Computed values

HSE run on KCaBr3 (space group Cmcm), -2.25% biaxial strain in the (001) plane finished: distance from calcium to the furthest atom in its first coordination sphere = 2.898 Å, out-of-plane strain ε_⊥ for the (001) orientation = 1.415 %
r²SCAN run on Sr3Ca3GeO8 (space group C2/m), biaxial ε_∥ = +3%, (001) plane finished: distance from calcium to the furthest atom in its first coordination sphere = 2.535 Å, out-of-plane strain ε_⊥ for the (001) orientation = -1.586 %
r²SCAN run on CaGe4O9 (space group C2), biaxial ε_∥ = +0.5%, (010) plane finished: distance from calcium to the furthest atom in its first coordination sphere = 2.581 Å, out-of-plane strain ε_⊥ for the (010) orientation = -0.469 %
HSE run on Ca2MgN2 (space group C2/m), biaxial ε_∥ = -0.5%, (001) plane finished: distance from calcium to the furthest atom in its first coordination sphere = 3.036 Å, out-of-plane strain ε_⊥ for the (001) orientation = 0.368 %
r²SCAN run on Ca2NiPtGa (space group Imm2), at 6 GPa finished: distance from calcium to the furthest atom in its first coordination sphere = 3.478 Å, volumetric strain = -6.653 %
r²SCAN run on Ca2RhCuGa (space group Imm2), at 1 GPa finished: distance from calcium to the furthest atom in its first coordination sphere = 3.555 Å, volumetric strain = -1.490 %
r²SCAN run on Ca2CuO3 (dicalcium cuprate) (space group Immm) finished: distance from calcium to the furthest atom in its first coordination sphere = 2.497 Å
r²SCAN run on CaMg5Se6 (space group C2/m), biaxial ε_∥ = +1%, (100) plane finished: distance from calcium to the furthest atom in its first coordination sphere = 2.897 Å, out-of-plane strain ε_⊥ for the (100) orientation = -0.569 %
r²SCAN run on Ca4PCl5 (space group C2/m), uniaxial [100] strain of -1% finished: distance from calcium to the furthest atom in its first coordination sphere = 2.908 Å, mean transverse normal strain = 0.195 %